Calculated properties

AgRhTe$_4$ in P2/m was studied in r2SCAN+rVV10, where its energy cost of the most favourable interchange of two atoms of different species equals 0.75 eV.
Within r²SCAN, PdBe$_3$ in I4/mmm is found to have a ρ of 5.64 g/cc, a decomposition energy ΔE$_d$ (compound minus competing phases) of 72 meV/atom, an E$_{coh}$ of 4.18 eV atom⁻¹ and a total DOS at the Fermi energy of 0.20 per eV per atom.
The (10-11) surface of Mn2Ru3Al4 in P-3m1 was studied in r²SCAN, where its WF equals 4.0 eV.
Within r²SCAN, Ta$_2$V$_3$Ge in P6$_3$/mmc is found to have a ρ of 10.90 g/cc, a decomposition energy ΔE$_d$ (compound minus competing phases) of 18 meV/atom, an E$_{coh}$ of 5.92 eV atom⁻¹ and a total DOS at the Fermi energy of 1.14 per eV per atom.
The (10-1) facet of Sc$_6$As$_5$Se in C2/m was studied in r²SCAN, where its surface energy per unit area equals 0.7 J m⁻².
Within the study of doping limits (r2SCAN+rVV10, against HSE06's band edges), Ga$_2$GeS in I-42d is found to have an E$_F$ − E$_V$ at the p-type doping limit of 0.21 eV and an n-type doping limit below the conduction band minimum of 0.35 eV.
As on Se's site in Ag2HgGeSe2S2 in C2 was studied in the study of a defect (r2SCAN+rVV10, along one configuration coordinate), where its Huang-Rhys factor of the defect equals 12.9 and its acceptor emission bandwidth at RT equals 0.26 eV.
Li$_4$HfS$_4$ in I-42m was studied in r²SCAN, where its ρ equals 2.82 g/cc, its decomposition energy ΔE$_d$ (compound minus competing phases) equals 137 meV/atom and its E$_{coh}$ equals 4.25 eV atom⁻¹.
Y$_2$ZrO$_5$ in Pnma was studied in PBE0, where its ΔH$_f$ equals -3.7 eV atom⁻¹.
Within r²SCAN, a neutral vacancy on the Fe sublattice in Fe$_5$Pt$_3$ in Cmmm is found to have a vacancy-induced Δμ$_{tot}$ of -2.21 μB.
Within r²SCAN, Tl at infinite dilution in NiIr$_3$ in I4/mmm is found to have an enthalpy of solution of Tl of 1.81 eV, a dissolution energy of thallium at saturation of 1.81 eV and a change in supercell volume due to one Tl atom of 6.5 Å^3.
Within r²SCAN, Y$_2$In in P6$_3$/mmc is found to have a ΔH$_f$ of -0.5 eV atom⁻¹.
NaCl-type CdTe was studied in r2SCAN+rVV10, where its ΔH$_f$ equals -0.4 eV atom⁻¹. In the lab, CdTe (F-43m) shows a formation enthalpy of -102 kJ/mol (293 K).
ScAgIn in P-62m was studied in r²SCAN, where its hydrogen adsorption energy calculated with the r²SCAN functional equals -0.76 eV.
Within HSE, Cu$_2$CdSnTe$_2$S$_2$ in Fmm2 is found to have a calculated minimum direct band gap of 0.54 eV and a calculated E$_{gap}$ with SO coupling of 0.47 eV.
LiSbF$_6$ in R-3 was studied in r2SCAN, harmonic, where its r2SCAN frequency of the lowest optical mode at Γ (negative values denote imaginary frequencies) equals 102 cm-1, its highest Γ-point phonon frequency without LO-TO splitting (r2SCAN) equals 644 cm-1, its softest cell-doubling zone-boundary phonon in r2SCAN (imaginary frequencies given as negative) equals 62 cm-1, its frequency of the leading phonon instability in r²SCAN (negative, 0 if no mode is unstable) equals 0 cm-1, its upper limit of the r2SCAN phonon spectrum equals 700 cm-1 and its average phonon frequency ⟨ω⟩ calculated with r2SCAN equals 314 cm-1.
Within r²SCAN, Sc$_4$ZrN$_4$ in R-3m is found to have an elongation ratio of the Wulff shape of 1, a particle flatness (Wulff model) of 1.09, a dominant facet family's share of the equilibrium crystal shape (ECS) area of 83 %, a Wulff-shape surface energy Σγ_hkl A$_{hkl}$/ΣA_hkl of 1.412 J m⁻², a nanoparticle formation energy (size 5 nm) of -1.734 eV atom⁻¹ and an equilibrium morphology sphericity of 0.84.
The (001) surface of Cu2HgSnTeSe3 in Cm was studied in r2SCAN+rVV10, where its surface energy per unit area equals 0.4 J m⁻².
Within r²SCAN, Hf$_5$Sn$_2$ in C2/m is found to have a G of 62 GPa and a modulus of elasticity in tension of 157 GPa.
Within r²SCAN, a dilute Hf solute in Pd2B in Pnnm is found to have a heat of solution of hafnium on the palladium sublattice of -0.29 eV, a solution energy of Hf on the Pd site at saturation of 2.52 eV, a change in supercell volume on replacing one palladium atom with hafnium of 6.6 Å^3 and a Hf–vacancy binding energy for Hf on the Pd site of 0.89 eV.
HfTa$_2$Te$_6$ in C2/m was studied in rev-vdW-DF2, where its volume equals 28 Å3/atom.
Within r2SCAN+U+rVV10, the (011) facet of alpha-CuV$_2$O$_6$ in P-1 is found to have a surface energy per unit area of 1.1 J m⁻².
Cr$_3$GaC$_2$ in P6$_3$/mmc was studied in r²SCAN, where its volume equals 11 Å3/atom.
Within r2SCAN+rVV10, Rb2Cu2SnTe4 in Fmm2 is found to have a G of 17 GPa and a modulus of elasticity in tension of 41 GPa.
The (101) facet of Ca$_2$ZnSi$_2$O$_7$ in P-42$_1$m was studied in band alignment in G0W0 (on r2SCAN's bands), where its quasiparticle ionisation energy (IE) from G_0W_0 equals 8.51 eV and its depth of the G0W0 conduction band minimum below the vacuum level at the most stable surface equals 1.26 eV.
Within HSEsol, AgGa7Al8Sb16 in P1 is found to have a ρ of 5.03 g/cc and a decomposition energy ΔE$_d$ (compound minus competing phases) of 52 meV/atom.
Within r²SCAN, Sc$_4$TeS$_2$ in Cmcm is found to have an elongation ratio of the Wulff shape of 1.17, a particle flatness (Wulff model) of 1.06, a dominant facet family's share of the equilibrium crystal shape (ECS) area of 57 %, a Wulff-shape surface energy Σγ_hkl A$_{hkl}$/ΣA_hkl of 0.786 J m⁻², a nanoparticle formation energy (size 5 nm) of -1.449 eV atom⁻¹ and an equilibrium morphology sphericity of 0.88.
Within GGA-PBEsol, Sr$_2$Cd$_6$Sn$_3$ in P-62m is found to have a ΔH$_f$ of -0.3 eV atom⁻¹.
Ga$_7$OsTa$_8$F$_{48}$ in P1 was studied in r²SCAN, where its ΔH$_f$ equals -3.0 eV atom⁻¹.
Within r2SCAN+rVV10, TeSeO4 in Cc is found to have a ρ of 4.96 g/cc, a decomposition energy ΔE$_d$ (compound minus competing phases) of -5 meV/atom and an E$_{coh}$ of 3.72 eV atom⁻¹. When it is measured, the density is 4.927 g/cm³ (X-ray diffraction).
Within r²SCAN, Pd$_3$S$_2$ in R32 is found to have a ΔH$_f$ of -0.3 eV atom⁻¹.
The (011) facet of ε1-Cu$_3$Ge was studied in GGA-PBEsol, where its surface energy per unit area equals 1.3 J m⁻².